Computed values

WO(CH3O)2Cl2 + CH3OH → WO(CH3O)3Cl + HCl protolysis transition state in the gas phase, singlet path; ωB97X-D3(BJ); absolute value of the imaginary frequency: 408 cm-1; Hirshfeld group charge Q of the atoms originating from the first reactant: -0.05 e
tetragonal SrTiO3, zinc on the titanium site, charge -1, spin 1/2, about C1 symmetry, nucleus: Ti with 6 O at 1.86 to 2.04 Å, 1.96 Å from the atom with the most spin; r2SCAN on HSE06 geometries (remark: this charge is never the stable one; some of the distortion may be the host's own); CQ(⁴⁷Ti): 22.2 MHz; spin density integrated over the atom's Voronoi cell: -0.029 electrons
surface reaction Ti(CH3)Cl3* + SiH3* ⟶ Ti(CH3)Cl2* + SiH3Cl* on the Si/Ti-terminated Ti5Si3(0001) slab; RPBE//rev-vdW-DF2 (remark: the program warned about an electronic state; a lower minimum lies just before the saddle; no saddle was found on the path); E_max(proposed path) − ΣE(separately adsorbed reactants): 1.21 eV
an extra Ir atom in amorphous ZrO2, charge +2, Fermi level at mid-gap, mean over cells' lowest sites; PBEsol on r2SCAN geometries (remark: not checked against measurements; a learned potential made the glass); solution energy referenced to bulk Ir: 2.76 eV; incorporation energy relative to an isolated Ir atom: -5.61 eV
reconstructed amorphous Al2O3 with F, one impact of a neutral 25 eV Ar atom, incident along the normal, on a line that passes 1.32 Å from F 0.7 Å above the top and 1.45 Å from Al 0.5 Å below the top, slab at 0 K, at the moment of the greatest force on the projectile; r2SCAN molecular dynamics (remark: one trajectory, not a mean; a learned potential made the glass); force experienced by the projectile: 17.6 eV/Å; projectile–nearest O distance: 1.81 angstrom; depth of the incident particle beneath the highest host atom (negative when above): -0.26 angstrom; projectile kinetic energy Ek: 9.52 eV
Ge(111) with a full top-site H termination (one H per top Ge atom) after adsorbing 0.8 HCl per nm², 1.25 nm² cell; r2SCAN+rVV10 (remark: a rebuilt layer, which a real surface needn't reach; from a provisional projection); average back-bond ICOHP to Ge before surface modification (bonds that stay intact, surface Ge that receives 1 added Cl): -5.29 eV; mean ICOHP of the intact Ge–Ge back bonds after modification, for surface Ge bonded to 1 added Cl: -5.14 eV
adjacent Fe_W–O_Se complex in free-standing monolayer 2H-WSe2; r2SCAN+rVV10 (remark: not checked against measurements); formation energy when neutral (from bcc Fe, O2 gas, bcc W and solid Se): 0.75 eV
gaseous MoCl5(AsH3), name: (arsine)pentachloromolybdenum; binary-encounter-Bethe (BEB) theory on G0W0 levels//ωB97X-D3(BJ) (remark: not checked against measurements); total electron-impact ionization cross section at 70 eV: 28.0 Å²; total electron-impact ionization cross section at 100 eV: 26.6 Å²; total electron-impact ionization cross section at 200 eV: 20.3 Å²; total electron-impact ionization cross section at 500 eV: 11.6 Å²; total electron-impact ionization cross section at 1000 eV: 6.92 Å²
the reaction CH3NCH2* → CH3NCH* + H* on Pt(111); harmonic transition-state theory on rev-vdW-DF2 (remark: this method missed its lab check on barriers); decadic logarithm of the forward rate coefficient in s⁻¹ at 200 °C: 8.4; decadic logarithm of the forward rate coefficient in s⁻¹ at 300 °C: 9.3; decadic logarithm of the forward rate coefficient in s⁻¹ at 400 °C: 10.0; log10 of the site-normalized backward rate constant in s⁻¹ at unit coverages, 300 °C: 4.6; log10 of the reaction probability per incident gas molecule at 300 °C: 0.0
amorphous In-Ga oxide (In:Ga = 2:1), O atom (bonded to 3 In and 1 Ga at 2.03 to 2.18 Å), defect-free, quenched sample 6; HSE06 on r2SCAN geometries (remark: such values missed their lab check; a learned potential made the glass); ¹⁷O quadrupolar coupling constant C_Q: 3.32 MHz
Nb diffusion in bulk fcc Ir; RPBE (remark: the same calculation in r2SCAN missed its lab check); Nb_Ir–V_Ir pair migration barrier: 2.63 eV
third transition state of the Si-Ge bond rupture mechanism in the wet etching of SiGe by aqueous NH2O⁻ (cluster model SiH(GeH3)2-GeH3), 3 further explicit waters, etchant at 1 mol/L, associative path; at this point: H transfer; B3LYP-D4/C-PCM; silicon–germanium separation along the bond to the leaving group: 4.679 angstrom; absolute value of the imaginary frequency: 1295 cm-1
InAlP2 [P-4m2], tantalum on the indium site; DFT (r2SCAN) (remark: the spin is unsure); unpaired-spin count for q = +2: 0.0; unpaired-spin count for q = +1: 1; unpaired-spin count for q = 0: 2; local magnetic moment on the Ta atom in charge state +1, within its PAW sphere: 0.64 Bohr magnetons; local magnetic moment on the Ta atom in charge state 0, within its PAW sphere: 1.13 Bohr magnetons
zinc-blende SiGe, complex formed by the oxygen interstitial and boron on the silicon site, an ordered alloy, charge -1, C1 but nearly Cs symmetry, atom: the defect's B, with 4 Ge as neighbours; DFT (r2SCAN) (remark: the structure may be metastable in r2SCAN); single-atom spring constant k_max along the stiffest direction with all other atoms clamped: 13.4 eV/Å²; intermediate principal value of the onsite force-constant tensor Φii (all other atoms clamped): 11.1 eV/Å²; on-site force constant along the softest direction (all other atoms fixed): 11.1 eV/Å²
Al(C2H5)3Cl(a) → Al(C2H5)2Cl(a) + C2H5(a) at the Al-terminated Ni2Al3(10-11) surface; rev-vdW-DF2 (remark: this method puts whole depositions too far uphill); reaction energy with each species adsorbed separately: -0.74 eV
reaction Al(N(CH3)2)(EtCp)* → Al(N(CH3)2)* + (EtCp)* on Al-terminated NiAl(100); harmonic transition-state theory on RPBE//rev-vdW-DF2 (remark: an adsorbate's ring lies on the surface, and has nearly left its metal; the barrier may be far too high, as the top wasn't joined to the reactant; no saddle, as the path falls straight to the products); decadic logarithm of the forward rate coefficient in s⁻¹ at 200 °C: 9.4; decadic logarithm of the forward rate coefficient in s⁻¹ at 300 °C: 10.3; decadic logarithm of the forward rate coefficient in s⁻¹ at 400 °C: 10.9
Zn on Ta's site in amorphous Ta39Al14N47, mean over sites; DFT (r2SCAN) (remark: a learned potential made the glass); net atomic charge of Zn from Bader analysis: 0.47 e; volume of the Bader basin of Zn: 13.1 Å^3; magnetic moment per Zn atom: 0 Bohr magnetons; shortest interatomic distance from Zn: 2.08 angstrom
non-crystalline In–Ga–Zn oxide with [In]:[Ga]:[Zn] = 1:4:1, Ga atom (bonded to 4 O; 3.61 Å from the defect) at an O vacancy (charge 0; the missing O was bonded to 1 In and 3 Ga; nearest metals Ga at 1.5 Å, Ga at 2.0 Å, Ga at 2.4 Å, In at 2.5 Å and Ga at 3.2 Å); HSE06 on r2SCAN geometries (remark: such values missed their lab check; a learned potential made the glass); ⁷¹Ga NMR quadrupolar coupling parameter C_Q: 28.6 MHz
hexagonal La2O3 [P-3m1], complex formed by strontium on the lanthanum site and nitrogen on the oxygen site, charge +3, spin 1/2, on the O site with 4 La at a mean 2.39 Å, about C1 symmetry, nucleus: La with 6 O at 2.34 to 2.64 Å and 1 N at 3.29 Å, 3.29 Å from the atom with the most spin; r2SCAN on HSE06 geometries; spin density integrated over the atom's Voronoi cell: 0.004 electrons
amorphous indium gallium oxide with an atomic In:Ga ratio of 1:5, O atom (bonded to 1 In and 2 Ga; 3.05 Å from the defect) at interstitial H (charge +1; as a hydroxyl; nearest metals Ga at 2.3 Å, Ga at 2.5 Å, In at 2.5 Å, Ga at 2.6 Å and Ga at 3.0 Å); LAK on r2SCAN geometries (remark: such values missed their lab check; a learned potential made the glass); ¹⁷O quadrupolar coupling constant C_Q: 3.73 MHz
non-crystalline In–Ga–Zn oxide with [In]:[Ga]:[Zn] = 5:1:6, O atom (of a hydroxyl; neighbours In at 2.12 Å (which has 5 O), In at 2.14 Å (5 O), In at 2.63 Å (6 O); H at 0.991 Å; 0.99 Å from the defect) at interstitial H (charge +1; as a hydroxyl; nearest metals Ga at 2.6 Å, In at 2.7 Å, In at 2.8 Å, In at 2.9 Å and Zn at 3.3 Å), 1 eV broadening, energy scale calibrated to ZnO's measured peak; r2SCAN with a full core hole (remark: not checked against measurements; a learned potential made the glass); O K-edge XAS peak cross-section (1st of 3 peaks): 0.78 Mb; O K-edge XANES peak height (absolute cross section, 2nd of 3 peaks): 1.48 Mb; O K-edge XANES intensity at the top of peak 3 of 3 (as a cross section): 0.36 Mb
bare molybdenum (110) substrate, band of the skeletal bend at Si bonded to three F and Mo (mixed with the Mo-F stretch of F bonded to Mo and Si; the lower in wavenumber of 2 such; one mode per cell) at the reacting site before the step F* + SiF3* → SiF4 (earlier: SiF4 dissociates at its bond to F), 1.1 nm² cell; DFT (PBEsol) (remark: not checked against measurements); infrared intensity per cell for polarization perpendicular to the surface: 0.0 km/mol
monoclinic HfO2 with a fluorinated (001) face carrying bridging fluorine at an areal density of 7.6 nm⁻², F atom (bonded to Cl; F-Cl 1.66 Å) of intact adsorbed ClF3, coverage 0.95 per nm²; r2SCAN+rVV10 (remark: one of several forms of this termination; the surface is metastable, as it has a lower form; at best metastable, as a reacted form is lower); vertical offset Δz from the highest non-H atom of the pre-adsorption surface: 2.4 angstrom
a shorted capacitor of polar (Pca21) Hf0.5Zr0.5O2 (001) between Mo(110) electrodes, 8 cation planes thick, ordered alloy, bcc Mo strained to fit the film, abrupt single-domain model, polarization counted from cubic fluorite, with Sc in place of all the outermost cations and 1/2 O removed for each outermost cation at its top interface, polarized away from the top interface; RPBE on r2SCAN+rVV10 geometries (remark: not checked against measurements); through-thickness electric field in the film (positive along P, negative against it): -5.7 MV/cm